Simulation summary

* Ge-doped AlP (F-43m, 6.25% of P sites substituted, 1.5×10²¹ cm⁻³), neutral dopants in a periodic supercell, undoped r2SCAN lattice parameters, without SOC: HSE06 on r2SCAN geometries (remark: not checked against measurements; its carriers are neither clearly free nor bound; the valence band edge is ill-defined) calculated mean energy of the Ge p level in the gap (above the valence band edge) 0.08 eV, calculated bottom of the Ge p level in the gap (above the valence band edge) -0.13 eV, calculated top of the Ge p level in the gap (above the valence band edge) 0.27 eV, filling of the Ge p level in the gap 84 %, share on Ge of the Ge p level in the gap 32 %